Simulation summary

Calculations on Nb5V5Ge6 (niobium vanadium germanide) (Amm2, no. 38) with r2SCAN yield a magnetic moment of 0.0 μB per atom.
Calculations on Zr6Zn2In (Immm) with r2SCAN yield a per-atom electron population of the occupied In(5p) states of 2.7 and a band center ε_5p − EF of occupied In states of -2.11 eV.
Calculations on Pd8In2As (palladium indium arsenide) (Immm, no. 71) with r2SCAN yield a σ_abs/V for a small spherical nanoparticle in water at λ = 400–700 nm of 21 μm²/μm³ and a σ_abs/V for a small spherical nanoparticle in water at λ = 700–1350 nm of 5.2 μm²/μm³.
Calculations on hexagonal lanthanum chloride with r2SCAN+rVV10 yield a conduction-band effective mass of 38.00 m0.